Simulation summary

r2SCAN+D3(BJ) gives TiAsSe$_4$ (No. 10) an electronic DOS in a window of about ±0.4 eV centered on the Fermi energy of 0.391 states/eV per atom.
DFT (r2SCAN) gives Si substituting for P (site 1 of 2) in In6P2As3Sb (P1) (1 in 4) a cell length a of 4.302 Å, a unit-cell parameter b of 7.510 Å, a lattice parameter c of 11.51 Å, a mean distance between the dopant and its 4 nearest neighbours of 2.574 Å and a lattice volume change on a per-atom basis of 0.172 %.
vdW-DF3-opt2 predicts that the (010) surface of Ba2In2Bi2P (C2/m) (10.8 Å film) (remark: doubtful: it includes the strain energy of another functional's geometry) has a γ$_{surf}$ of 0.67 J m⁻².
DFT (LDA) gives a Mo substitutional on Hf in HfPdCuGa (No. 216) (sublattice concentration 1/8) an electronic DOS in a window of about ±0.4 eV centered on the Fermi energy of 0.340 states/eV per atom.